Computed values

Within DFT-r2SCAN, the HfZrN (10-11) surface (P3m1) (remark: on the HfN side of (10−11), next to Hf) is found to have a DFT-r2SCAN reaction barrier for H2O dissociation from the adsorbed molecular precursor of 0.19 eV and a r2SCAN TS energy for H2O dissociation relative to the gas-phase molecule and clean surface of -0.554 eV.